We ran r2SCAN+SOC on a vanadium-on-Zr substitution (6-fold site) in trigonal Zr<sub>3</sub>W<sub>3</sub>Al<sub>2</sub>C<sub>4</sub> [No. 164] (substitution level 1/12) and found that its mean density of states in a window of roughly ±0.4 eV centred on E<sub>F</sub> is 0.366 states/eV per atom.
We ran hybrid DFT (HSE06) on a neutral vacancy on the S sublattice (V<sub>S</sub>) (site 2 of 4) in trigonal MgCd<sub>5</sub>S<sub>4</sub>Te<sub>2</sub> [No. 156] (36-atom simulation cell) and found that its calculated largest spacing between adjacent energy levels near the Fermi level is 1.145 eV and its calculated E<sub>gap</sub> (HOMO-LUMO) is 1.145 eV.
We ran hybrid DFT (HSE06) on a neutral Cr-on-Sn antisite defect (Cr<sub>Sn</sub>) in rhombohedral ZnCr<sub>2</sub>SnO<sub>6</sub> [No. 146] (40-atom supercell, referenced to the pure elements) and found that its ΔE<sub>f</sub> is -0.6 eV.
We ran DFT (r2SCAN) on Au4Al [Cmmm] and found that its mean density of states in a window of roughly ±0.2 eV centred on E<sub>F</sub> is 0.270 states/eV per atom.
We ran DFT-LDA on rhombohedral TiCoSi<sub>4</sub> [No. 166] (remark: doubtful: it includes the strain energy of another functional's geometry) and found that its formation energy from the elements is -0.4 eV/atom.
When a nanosheet of orthorhombic CuBi [No. 51] (2-layer) is calculated with rVV10 (remark: doubtful), the work function φ is 4.0 eV.
We ran hybrid DFT (HSE06) on a neutral Pb interstitial (Pb<sub>i</sub>) in triclinic NaAuPbTe<sub>2</sub> [No. 2] (30-atom simulation cell) and found that its calculated largest spacing between adjacent energy levels near the Fermi level is 0.738 eV and its calculated E<sub>gap</sub> (HOMO-LUMO) is 0.738 eV.
When ZrTiMo2C4 [C2/m] is calculated with DFT (r2SCAN), the average volume per atom is 11 Å^3/atom.
When the (010) surface of monoclinic ordered In<sub>0.4</sub>Al<sub>0.6</sub>P<sub>0.2</sub>As<sub>0.8</sub> [No. 8] (6.1 Å thick) is calculated with TM, the electron affinity (EA) is 4.8 eV.
We ran BEEF-vdW on Ru substituting for Co (next to 8 Co) in Fe3Co5 [R-3m] (1 in 20) and found that its mean density of states in a window of roughly ±0.4 eV centred on E<sub>F</sub> is 0.981 states/eV per atom, its spin polarisation near the Fermi level is -70.03 %, its total spin moment m<sub>s</sub> of the cell is 67.24 μ_B and its maximum site-projected spin moment is 2.770 μ_B.
When P substituting for C (next to 6 Ti) in HfTi4C2N3 [R3m] (1 in 8) is calculated with DFT (r2SCAN), the energy of substitution is 1.7 eV.
We ran optB88-vdW on a neutral Pt interstitial (Pt<sub>i</sub>) in trigonal Sc<sub>6</sub>PtBi<sub>2</sub> [No. 157] (27-atom supercell, referenced to the pure elements) (remark: doubtful: it includes the strain energy of another functional's geometry) and found that its ΔE<sub>f</sub> is -0.8 eV.
When the (10-11) surface of rhombohedral AgCu<sub>8</sub> [No. 148] (7.6 Å thick) is calculated with DFT (PBEsol), the surface formation energy is 1.9 J m-2.
We ran WC on a neutral P-on-Cu antisite (next to 12 Cu) in Cu7P [Fm-3m] (32-atom cell) and found that its mean density of states in a window of roughly ±0.4 eV centred on E<sub>F</sub> is 0.279 states/eV per atom.
When the (010) surface of Sc6Te2Se [C2/m] (5.7 Å film) is calculated with DFT (PBEsol), the work function φ is 3.2 eV.
We ran HLE16 on Sb substituting for Sn in MgSnF6 [R-3] (1 in 4) and found that its total spin moment m<sub>s</sub> of the cell is 0.996 μ_B.